First-principles data

Compound  Symmetry  Case  Functional  Remark  Average outward breathing displacement of the defect's nearest neighbours [Å]  Largest host-atom relaxation distance [Å]
ZnIn2GeO6  R-3  neutral In-on-Ge antisite, 40-atom cell  GGA-PBE  -  0.187  0.195
SiGe  C2/c  neutral Ge vacancy, 64-atom cell  GGA-PBEsol  -  -0.327  0.372
ordered Ga0.2Al0.8P  Cm, No. 8  neutral P monovacancy (V_P) (site 2 of 5), 30-atom simulation cell  GGA-PBE  -  -0.196  0.248
Al2GaInSb4  Pm, No. 6  neutral In monovacancy (V_In), 32-atom simulation cell  GGA-PBEsol  -  -0.462  0.504
Heusler Co2MnGa  Fm-3m  neutral Mn-on-Ga antisite, 32-atom cell  GGA-PBE  -  -0.055  0.055
AlAs6GaIn4  Cm, No. 8  neutral In monovacancy (V_In) (site 2 of 2), 36-atom simulation cell  r²SCAN  -  -0.231  0.346
ordered ZnS0.5Se0.5  P3m1, No. 156  neutral Zn monovacancy (V_Zn) (next to 3 S and 1 Se), 36-atom simulation cell  GGA-PBEsol  -  -0.070  0.212
Nb3SnS8  Imm2  neutral S vacancy (site 3 of 4), 24-atom cell  PBE+D3(BJ)  -  0.179  0.468
B2NP  R3m, No. 160  neutral P monovacancy (V_P), 52-atom simulation cell  r²SCAN  -  -0.215  0.384
1T-titanium disulphide  P-3m1, No. 164  neutral S monovacancy (V_S), biaxial ε∥ = +3% on (0001), 27 atoms/cell  PBE+D3(BJ)  -  0.320  0.324
Al3La2Si  P-6m2, No. 187  neutral Si monovacancy (V_Si), 24-atom simulation cell  GGA-PBEsol  -  -0.087  0.087
fluorite-type CoSi2  Fm-3m  neutral Si vacancy, 24-atom cell  GGA-PBEsol  -  -0.017  0.017
SrCuP  P63/mmc  neutral P vacancy, 24-atom cell  r²SCAN  -  0.271  0.271
Cs2O3Pb  Cmcm, No. 63  neutral O monovacancy (V_O) (3-fold site), 36-atom simulation cell  GGA-PBEsol  -  -0.223  0.447
HfO6Pb2Ti  I4mm, No. 107  neutral O monovacancy (V_O) (next to 1 Ti), 30-atom simulation cell  GGA-PBE  -  0.392  0.392
Cs4HfI12Zr  R-3m, No. 166  neutral Cs monovacancy (V_Cs) (site 1 of 2), 36-atom simulation cell  GGA-PBEsol  -  -0.002  0.090
cubic gallium(III) antimonide  -  neutral Sb monovacancy (V_Sb), 32-atom simulation cell  GGA-PBEsol  -  -0.717  0.717
PbSi6Sn  R3m, No. 160  neutral Pb monovacancy (V_Pb), 32-atom simulation cell  GGA-PBE  -  -0.570  1.366
I6LiNaO16  P-4, No. 81  neutral O monovacancy (V_O) (site 2 of 4), 24-atom simulation cell  GGA-PBE  -  -0.057  0.540
Al2Ga2GeO8  Cm, No. 8  neutral Al monovacancy (V_Al) (4-fold site), 26-atom simulation cell  GGA-PBE  -  0.190  0.269
ordered Hf0.5Ti0.5Ga2  I-4m2, No. 119  neutral Hf monovacancy (V_Hf), 24-atom simulation cell  GGA-PBEsol  -  -0.074  0.158
CoSbS  P213  neutral Sb-on-S antisite, 24-atom cell  r²SCAN  -  0.117  0.135
ordered Sn0.75Ge0.25O2  Immm, No. 71  neutral Ge-on-Sn antisite defect (Ge_Sn) (site 2 of 2), 24-atom simulation cell  GGA-PBEsol  -  -0.098  0.110
LiNaNbO6Ta  R3, No. 146  neutral Li monovacancy (V_Li), 40-atom simulation cell  GGA-PBEsol  -  0.092  0.140
GeMg2O6Ti  R3, No. 146  neutral Ge-on-Mg antisite defect (Ge_Mg) (site 1 of 2), 40-atom simulation cell  GGA-PBE  -  0.104  0.153
InN7Sc6  Immm, No. 71  neutral Sc monovacancy (V_Sc) (site 1 of 3), 28-atom simulation cell  GGA-PBE  -  0.148  0.155
In2GaAlN4  P3m1  neutral Al vacancy, 32-atom cell  GGA-PBE  -  0.336  0.336
CoNiO6Ti2  R3, No. 146  neutral Co-on-Ti antisite defect (Co_Ti) (site 1 of 2), 40-atom simulation cell  GGA-PBEsol  not the ground state  -0.018  0.116
Cd3Zn3S5Se  P3m1  neutral Zn vacancy (site 1 of 3), 36-atom cell  GGA-PBEsol  -  0.030  0.149
Ge3Si5Sn6  P1, No. 1  neutral Sn monovacancy (V_Sn) (site 6 of 6), 28-atom simulation cell  r²SCAN  -  -0.672  2.499
BaO6SrTa2  P4/mmm, No. 123  neutral Ta monovacancy (V_Ta), 30-atom simulation cell  r²SCAN  -  0.158  0.363
O6ScSr2V  I4/m, No. 87  neutral vanadium-on-Sr antisite defect, 30-atom simulation cell  GGA-PBEsol  -  -0.084  0.896